DFT results

Al1 In2 N3 in Cmc2_1
functional: r2SCAN
remark: signs depend on the cell's orientation
e15: 0.41 C m⁻²
e24: 0.39 C m⁻²
e31: 0.59 C m⁻²
e32: 0.58 C m⁻²
e33: -1.38 C m⁻²

Cs2Au2SnS4 in Fddd, holes
functional: r²SCAN + SOC
Seebeck coefficient S at T = 900 K and doping concentration 1e+18 cm⁻³: 770 μV/K
Seebeck coefficient S at T = 900 K and doping concentration 1e+19 cm⁻³: 572 μV/K
Seebeck coefficient S at T = 900 K and doping concentration 1e+20 cm⁻³: 373 μV/K
Seebeck coefficient S at T = 900 K and doping concentration 1e+21 cm⁻³: 174 μV/K

Ir1 O6 Sb1 Sr1 in P-31c
functional: r2SCAN
remark: has imaginary modes
minimum phonon frequency (negative if imaginary): -82 1/cm
maximum phonon frequency: 688 1/cm

C6H15NO8 in P21
functional: r²SCAN and r²SCAN+rVV10
highest infrared-active longitudinal optical mode frequency: 3433 1/cm

Li3CrF6 in Pna21
functional: r²SCAN+U and HSE06
ε(0): 7.0

Bi2 Ca4 O9 in P-3c1, 300 K
functional: r2SCAN
median phonon MFP for thermal transport: 73 nm
median group velocity of heat-carrying phonons: 2.8 km s⁻¹
median lifetime of heat-carrying phonons: 24 ps

As2 Ba1 Sr1 Zn1 in Cmc2_1
functional: r²SCAN + SOC
remark: The undoped crystal's own electrons and holes change the coefficient by 10 μV/K or more up to 10¹⁸ per cm³ at 900 K, and the second set's often at heavier doping and lower temperature too. Those values hang on the gap, and on giving electrons and holes the same relaxation time. r2SCAN usually makes a gap too narrow. HSE06 gives these bands a gap of 1.08 eV
S (undoped, 600 K): -195 μV/K
S (undoped, 900 K): -151 μV/K

tetragonal zircon BiVO4 in I41/amd
functional: r2SCAN
vibrational free energy at 50 K: 63 meV per atom
vibrational free energy at 100 K: 60 meV per atom
vibrational free energy at 200 K: 47 meV per atom
vibrational free energy at 298 K: 25 meV per atom
vibrational free energy at 600 K: -77 meV per atom
vibrational free energy at 1000 K: -268 meV per atom